Computed values

- D022 TiAl₃ (space group I4/mmm): PBEsol enthalpy of formation -0.41 eV atom⁻¹ [measured: formation enthalpy -34 kcal/mol]